r²SCAN+rVV10 predicts that TiP2O6F2 (P-3) has a bulk-to-shear modulus ratio of 1.12, a vl of 4.85 km s⁻¹, a shear wave velocity of 3.10 km s⁻¹, a mean sound speed of 3.40 km s⁻¹, a Debye temperature TD of 434 K and a lower limit of lattice thermal conductivity of 1.1 W/(m K).
r²SCAN gives calcium tin hydride (Ca5Sn3H) (I4/mcm, No. 140) a minimum calcium–hydrogen bond distance d_min of 2.38 Å, a shortest Sn–Sn distance of 2.91 Å and a minimum calcium–tin bond distance d_min of 3.22 Å.
r²SCAN+rVV10 gives cesium silver scandium telluride (CsAg2Sc3Te6) (C2/m, No. 12) a minimum silver–tellurium bond distance d_min of 2.79 Å, a minimum scandium–tellurium bond distance d_min of 2.87 Å and a minimum cesium–tellurium bond distance d_min of 3.94 Å.
r²SCAN predicts that Ra3Ga2Ge4O14 (P321, No. 150) has an E_f of -2.27 eV per atom.